DFT results

We ran LAK on r2SCAN geometries on InGaZnO4 (R3m) with W on 6.25% of the Zn sites (7.7×10²⁰ cm⁻³) (crystal with Ga and Zn in separate layers, periodic array of neutral dopants, at the undoped r2SCAN lattice, site symmetry 3m, no spin-orbit coupling) (remark: not checked against measurements) and found that its mean energy of the lowest majority-spin W d level in the conduction band (above the valence band edge) is 2.11 eV, its bottom of the lowest majority-spin W d level in the conduction band (above the valence band edge) is 2.11 eV, its top of the lowest majority-spin W d level in the conduction band (above the valence band edge) is 2.12 eV, its filling of the lowest majority-spin W d level in the conduction band is 100 % and its share on W of the lowest majority-spin W d level in the conduction band is 71 %.